cubic BiRb3 [Fm-3m], (110) surface plane, d_slab = 9.5 Å; HSE06; mean NN distance 3.742 Å; slab thickness between the outermost nuclei 7.293 Å; shortest interatomic distance d_min 3.630 Å
BaF6Si [R-3m], (11-20) surface plane, d_slab = 3.6 Å; HSE06; mean NN distance 1.819 Å; slab thickness between the outermost nuclei 2.350 Å; shortest interatomic distance d_min 1.683 Å
Cu4Si2Ti3 [P-62m], (10-10) surface plane, d_slab = 15.7 Å; r2SCAN; mean NN distance 2.398 Å; slab thickness between the outermost nuclei 14.42 Å; shortest interatomic distance d_min 2.301 Å
LaNiPdSb2 [P4/nmm], (100) surface plane, d_slab = 6.8 Å; r2SCAN; mean NN distance 2.673 Å; slab thickness between the outermost nuclei 5.112 Å; shortest interatomic distance d_min 2.432 Å
Nb2Ru5Ti3 [P4/mmm], (110) surface plane, d_slab = 4.3 Å; r2SCAN; mean NN distance 2.535 Å; slab thickness between the outermost nuclei 2.236 Å; shortest interatomic distance d_min 2.505 Å
Pt, (111) thin film, ~9 Å thick, outermost Pt replaced by Ni; PBEsol; mean NN distance 2.544 Å; thickness t measured between outermost atomic centres 6.278 Å; separation between a replacement atom and the closest atom in the rest of the thin film 2.544 Å
Al2CoNi2, (10-11) thin film, ~9 Å thick, indexed on the ordered crystal's axes, outermost Al replaced by Cu; PBEsol; mean NN distance 2.332 Å; thickness t measured between outermost atomic centres 7.506 Å; separation between a replacement atom and the closest atom in the rest of the thin film 2.446 Å
Ag8Cu [P-31m], (0001) surface plane, d_slab = 6.9 Å; r2SCAN; mean NN distance 2.811 Å; slab thickness between the outermost nuclei 4.569 Å; shortest interatomic distance d_min 2.806 Å